Calculations on the CdHgZnTe$_{3}$(010) surface (space group Imm2, no. 44) (film thickness 6.9 Å) with HSE06@PBE yield a valence band maximum below the vacuum level of 5.54 eV.
With DFT (LDA), we obtain for the InSc$_{2}$N$_{3}$(010) surface (space group Immm, no. 71) (film thickness 4.5 Å) a valence band maximum below the vacuum level of 4.46 eV.
Calculations on the (010) surface of CdBiS2Br (space group C2/m) (4.0 Å film) with DFT-r2SCAN yield a valence band maximum below the vacuum level of 6.57 eV.
Calculations on the Ge$_{2}$SiN$_{4}$(010) surface (space group P2$_{1}$/m, no. 11) (film thickness 6.1 Å) with HSE06@PBE yield a valence band maximum below the vacuum level of 7.01 eV.
Calculations on the Al$_{2}$O$_{3}$(11$\bar{2}$0) surface (space group R$\bar{3}$, no. 148) (film thickness 9.6 Å) with rSCAN yield a valence band maximum below the vacuum level of 7.72 eV.
With DFT-PBEsol, we obtain for the (0001) surface of CaMg2Sb2 (space group P-3m1) (7.5 Å film) a valence band maximum below the vacuum level of 4.02 eV.
Calculations on the (010) surface of AlTaO4 (space group Pbcn) (16.9 Å film) with PBE0@PBE yield a valence band maximum below the vacuum level of 8.71 eV.
Calculations on the Al$_{3}$BAs$_{4}$(11$\bar{2}$0) surface (space group R3m, no. 160) (film thickness 3.8 Å) with DFT-HSE06 yield a valence band maximum below the vacuum level of 5.86 eV.